First-principles data

H2(ads) → 2 H(ads) on Mo(110) covered with 12.5 NH nm⁻², slab cell with a surface area of 1.12 nm²; RPBE//rev-vdW-DF2 (remark: not checked against measurements); reaction energy (each species adsorbed separately) -0.44 eV
amorphous Ga-Zn oxide (Ga:Zn = 5:1), O atom (bonded to 2 Ga and 1 Zn at 1.84 to 1.99 Å), defect-free, quenched sample 7; r2SCAN with semicore states (remark: such values missed their lab check; a learned potential made the glass); quadrupole coupling C_Q of ¹⁷O 5.01 MHz
4H-carborundum (P63mc), Ga_Si–S_C center, 4H polytype, charge 0, spin 1/2, on the hexagonal site of C and the hexagonal site of Si, about C1 symmetry, nucleus: C with 4 Si at 1.88 to 1.89 Å, 3.56 Å from the atom with the most spin; HSE06 (remark: may not be the lowest state of this charge; the cell is far too small for this state; sensitive to the k-mesh); isotropic ¹³C hyperfine coupling a 34.0 MHz; axial ¹³C hyperfine coupling b (A∥ = a + 2b) -0.18 MHz; net spin on the atom (in its Voronoi cell) 0.006 electrons; net s spin on the atom (in its PAW sphere) 0.004 electrons
a Ge vacancy near the interface of Al2O3 on Ge(001), 4.7 Å into the Ge from interface 1, the upper (001) face of Ge against Al2O3, at a site bonded to 4 Ge; TASK (remark: one site in one model; one charge is only metastable; includes a wider rearrangement of the stack; not converged with the cell's size; the same calculation in HSE06 missed its lab check); transition level above valence band of Ge (-3/-4) 0.87 eV
cubic diindium trioxide, Al_In–Al_In center, charge +1, spin 1/2, on the In site with 6 O at a mean 2.18 Å and the In site with 6 O at a mean 2.19 Å, about C1 symmetry, nucleus: Al with 6 O at 1.88 to 2.13 Å, part of the defect, 1.88 Å from the atom with the most spin; r2SCAN on HSE06 geometries; quadrupole coupling eQVzz/h of ²⁷Al -6.33 MHz; net spin on the atom (in its Voronoi cell) -0.010 electrons
single Co adatom on Ta(110) with Ge in a quarter of its top layer; RPBE (remark: not checked against measurements; a lower route may have been missed; a lower site may have been missed; the adatom is metastable, as it's lower once it enters or rearranges the surface; it may sink or react before it hops; probably depends on the cell's size; the clean slab's structure differs between functionals; the added element's arrangement is assumed); hopping diffusion barrier in the easiest direction 0.843 eV
near-interface Si dangling bond (back bonds: 2 Si, 1 O) in HfO2 on Si(001), 0.6 Å into the Si from interface 2, the lower (001) face of Si against HfO2, total charge -1, reaction: Si-H → bare Si + H in a nearby bond; HISS (remark: one path at one site in one model; a carrier stays in the bands, so the reacting atoms have another charge; the same calculation in HSE06 missed its lab check); forward barrier 2.92 eV; reverse barrier 0.61 eV; reaction energy (final less initial state) 2.31 eV
gas-phase dissociative electron attachment e⁻ + Cr(CO)4(SMe2) → Cr(CO)3(SMe2)⁻ + CO; B2GP-PLYP-D3(BJ)//ωB97X-D3(BJ) (remark: not checked against measurements; the double hybrid and the other functionals disagree; spin-contaminated); thermochemical threshold energy at 0 K 1.76 eV
gaseous SnF2Cl2, name: dichlorodifluorotin; binary-encounter-Bethe (BEB) theory on G0W0 levels//ωB97X-D3(BJ) (remark: this method missed its lab check); peak total electron-impact ionization cross section 11.3 Å²
Si2H6 adsorbed on Si-terminated Mo3Si(110) precovered with 8.9 Cl per nm², slab cell with a surface area of 1.35 nm²; r2SCAN+rVV10//rev-vdW-DF2 (remark: the same calculation in rev-vdW-DF2 missed its lab check on clean surfaces; an adsorbed state may be short-lived; an adsorbate has partly split; it binds differently on the clean surface); change in adsorption energy from the clean surface (positive if weaker) 1.51 eV
cyclo[CH(SiI3)CHCHCHCH](ads) → cyclo[CH(SiI2)CHCHCHCH](ads) + I(ads) on Mo/Si-terminated MoSi2(110) (tetragonal phase); harmonic transition-state theory on optB88-vdW//rev-vdW-DF2 (remark: the same calculation in rev-vdW-DF2 missed its lab check on barriers; an earlier saddle may be higher); log10 of the forward rate constant in s⁻¹ (200 °C) 9.0; log10 of the forward rate constant in s⁻¹ (300 °C) 9.4; log10 of the forward rate constant in s⁻¹ (400 °C) 9.8; log10 of the backward rate constant in s⁻¹ (300 °C, per site at unit coverages) -0.9; log10 of the reaction probability per collision from the gas (300 °C) 0.0
wurtzite zinc monoxide, Pt_Zn defect, total magnetic moment 0 μB for q = 0 and 1 μB for q = -1, metastable configuration at q = 0; HISS + one-dimensional multiphonon theory with HSE06 coupling (remark: such values missed their lab check badly, and real capture can be far faster); direct multiphonon capture cross-section at 300 K (electron capture at charge 0) 2.1e-14 cm²
amorphous Ga2O3 (a-Ga2O3), O atom (bonded to 3 Ga at 1.90 to 2.12 Å), defect-free, melt-quenched sample 7; LAK on r2SCAN geometries (remark: such values missed their lab check; a learned potential made the glass); quadrupole coupling C_Q of ¹⁷O 5.01 MHz
monoclinic zirconium(IV) oxide (P21/c), Cl_O–Ga_Zr center, charge -1, spin 1/2, on the O site with 3 Zr at a mean 2.09 Å, about C1 symmetry, nucleus: Zr with 7 O at 2.03 to 2.32 Å, 3.97 Å from the atom with the most spin; HSE06 (remark: this charge is never the stable one); net spin on the atom (in its Voronoi cell) 0.023 electrons; net s spin on the atom (in its PAW sphere) 0.002 electrons; net d spin on the atom (in its PAW sphere) 0.018 electrons
amorphous indium gallium zinc oxide with an atomic ratio of In:Ga:Zn = 1:2:1, O atom (bonded to 3 Ga; 2.66 Å from the defect) at an O vacancy (charge 0; the missing O was bonded to 1 In, 1 Ga and 1 Zn; nearest metals Ga at 1.6 Å, Zn at 1.8 Å, In at 2.5 Å, Zn at 3.2 Å and Ga at 3.3 Å); r²SCAN (remark: such values missed their lab check; a learned potential made the glass); quadrupole coupling C_Q of ¹⁷O 4.99 MHz; field-gradient asymmetry η 0.61
monoclinic (P21/c) ZrO2 with Sc on 12.5% of the cation sites and compensating vacancies on 3.12% of the O sites, clamped to the polar phase's (001) plane at -2% biaxial strain, in its own lowest orientation, one quasi-random Zr28Sc4O62 cell; HSE06 on r2SCAN+rVV10 geometries (remark: not checked against measurements; the polar phase is strongly distorted); highest filled level relative to the polar Pca21 film's (aligned at the anions) -0.18 eV; lowest empty level relative to the polar Pca21 film's (aligned at the anions) -0.36 eV
alpha-cristobalite SiO2 (101) surface carrying 4.9 × 10¹⁴ single silanols/cm², band of the O-H stretch of weakly hydrogen-bonded OH bonded to Si (one mode per cell) at the reacting site before the step O-SiMe3* + InMe3 → O-InMe2* + SiMe4 (earlier: SiMe3(NMe2) binds at O-H and loses NMe2 as HNMe2), 1.6 nm² per periodic cell; rev-vdW-DF2 (remark: not checked against measurements); infrared intensity (per cell, field normal to the surface) 1.2 km/mol
monoclinic hafnium(IV) oxide, La_Hf–S_O center, charge-state-specific ground-state geometry; r²SCAN (remark: not checked against measurements); lowest principal value of the elastic dipole (positive if it expands the crystal) (charge -1, Fermi level at the valence band top) 10.4 eV; middle principal value of the elastic dipole (positive if it expands the crystal) (charge -1, Fermi level at the valence band top) 29.2 eV; highest principal value of the elastic dipole (positive if it expands the crystal) (charge -1, Fermi level at the valence band top) 40.6 eV
amorphous Ga-Zn mixed oxide with a molar Ga-to-Zn ratio of 1:5, Ga atom (with a share of the trapped electrons; neighbours O at 1.87, 1.91 and 1.96 Å; nearest metal Zn at 2.48 Å; 4.16 Å from the defect) at interstitial H (charge -1; as a hydroxyl; nearest metals Zn at 2.4 Å, Zn at 2.5 Å, Zn at 2.5 Å, Zn at 2.6 Å and Ga at 2.8 Å); r²SCAN (remark: such values missed their lab check; a learned potential made the glass; metals trap two of the electrons, and in HSE06 such forms are almost never as stable as charge +1; includes a lasting rearrangement of the glass); quadrupole coupling C_Q of ⁷¹Ga 20.7 MHz; field-gradient asymmetry η 0.67
substrate-free Hf0.5Zr0.5O2 film 6 cation layers thick, cut parallel to the (001) plane of the monoclinic P21/c crystal, 2×1 cell with Hf and Zr in alternating planes, unpassivated surfaces, 2 Sc replacing Hf and 1 O vacancy per 53-Å² cell, dopants in the outer cation layer at the side with the lower vacuum level before doping; PBEsol on r2SCAN+rVV10 geometries (remark: the same calculation in r2SCAN+rVV10 missed its lab check); segregation energy from the film's middle (negative if favorable) -0.821 eV per Sc
cassiterite (tin(IV) oxide), Os_Sn defect, charge +3, spin 1/2, about D2h symmetry, nucleus: Sn with 6 O at 2.03 to 2.23 Å, 3.8 Å from the atom with the most spin, mean of 4 alike; PBEsol on HSE06 geometries (remark: the isotropic part lacks core polarization); isotropic ¹¹⁹Sn hyperfine coupling a -31.5 MHz; axial ¹¹⁹Sn hyperfine coupling b (A∥ = a + 2b) -3.78 MHz
polar orthorhombic (Pca21) HfO2 with Y on 3.12% of the cation sites and P on 3.12% of the cation sites, stress-free, one quasi-random Hf30YPO64 cell, uniform polarization reversal through the tetragonal structure; HSE06 on r2SCAN+rVV10 geometries; calculated band gap (at the transition state) 6.02 eV
La/Sc co-doped BaTiO3 perovskite (1 La replacing Ba and 1 Sc replacing Ti per 8 f.u.), one stress-free SQS supercell, R3m symmetry, a_pc ≤ b_pc ≤ c_pc; LDA (remark: not checked against measurements; the cell is polar, so this may be a frozen ferroelectric's response; includes local shifts around the defects); ionic polarization from formal charges 17.5 μC/cm²
amorphous indium gallium zinc oxide with an atomic ratio of In:Ga:Zn = 10:1:1, In atom (bonded to 5 O at 2.05 to 2.30 Å), defect-free, melt-quenched sample 6; LAK on r2SCAN geometries (remark: such values missed their lab check, which had only other elements; a learned potential made the glass); quadrupole coupling C_Q of ¹¹⁵In 334 MHz
amorphous In-Zn mixed oxide with a molar In-to-Zn ratio of 1:5, Zn atom (bonded to 4 O; 2.66 Å from the defect) at interstitial H (charge -1; as H on metal; nearest metals In at 1.8 Å, Zn at 2.7 Å, In at 2.8 Å, Zn at 2.9 Å and Zn at 2.9 Å); LAK on r2SCAN geometries (remark: such values missed their lab check; a learned potential made the glass; usually not the lowest form at this charge; includes a lasting rearrangement of the glass); quadrupole coupling C_Q of ⁶⁷Zn -21.3 MHz
pristine TiN(100), surface N atom (bonded to 5 Ti, and to W of the adsorbate; level with the adsorbate-free surface's top heavy atom) beside the adsorbed product of the step WF6 → WF5* + F*, adsorption density 0.86 nm⁻²; RPBE ΔSCF on r2SCAN+rVV10 geometries (remark: its lab check passed, but had no case like this; the program warned about the relaxation's electronic state; the product may have lower forms); core-level N 1s binding energy (from the Fermi level, calibrated to one measured line) 397.84 eV; core-level N 1s binding-energy shift (relative to the substrate's own line) 0.62 eV
a-Si:H (10% H, H12Si108 cell), reaction Si-Si + H2S → Si-SH + H-Si of one molecule with one Si-Si bond, at one representative 2.36 Å bond, attacked Si coordinated to 4 Si, leaving Si coordinated to 4 Si at 88°, 102° and 111° to that bond; PBE0-D3(BJ) on r2SCAN+rVV10 geometries (remark: barely checked against measurements; a learned potential made the glass; other bonds change too; some cells of the glass have a lower form; probably about 0.2 eV too low, to judge by coupled cluster on molecules); transition-state energy (relative to the free gas and the empty glass) 2.40 eV
AA-stacked bilayer 1T-MgBr2, stacking notation starts at the bottom, capitals mark anions; optB86b-vdW (remark: not checked against measurements); valence band maximum relative to the vacuum above -7.444 eV; conduction band minimum relative to the vacuum above -2.834 eV
pentatitanium trisilicide (P63/mcm), iron impurity atoms dissolved, element-rich limits at μ_i = μ_i(pure element) or where a vacancy formation energy reaches zero, other compounds neglected; r²SCAN (remark: not checked against measurements); equilibrium activation energy of diffusion as an interstitial, from its most stable site (Ti-rich) 1.35 eV; equilibrium activation energy of diffusion as an interstitial, from its most stable site (Si-rich) 2.14 eV
sinoite (disilicon dinitride oxide), Ti_Si defect, total spin moment of 0 μB in the 0 charge state and 1 μB in the -1 charge state; DD-r2SCAN; transition level above valence band (0/-1) 4.95 eV; transition level below conduction band (0/-1) 3.10 eV
W(CH2)(CH3)5 adsorbed on the W(110) surface; r2SCAN+rVV10//rev-vdW-DF2 (remark: the same calculation in rev-vdW-DF2 missed its lab check; some starts fell apart, so it may be short-lived); formation energy (against W(s), CH4(g) and H2(g)) 3.69 eV
gas-phase protolysis Sc(Me-amd)3 + N2H4 → Sc(Me-amd)2(NH2NH) + HMe-amd, HMe-amd: N,N'-dimethylacetamidine, Me-amd: N,N'-dimethylacetamidinate; ωB97M-V//ωB97X-D3(BJ) (remark: this method missed its lab check on transition metals' reaction enthalpies); reaction enthalpy at 298 K 55.1 kJ/mol; Gibbs energy of reaction at 100 °C and 1 bar 38.2 kJ/mol; Gibbs energy of reaction at 200 °C and 1 bar 32.7 kJ/mol; Gibbs energy of reaction at 300 °C and 1 bar 26.9 kJ/mol; Gibbs energy of reaction at 400 °C and 1 bar 21.0 kJ/mol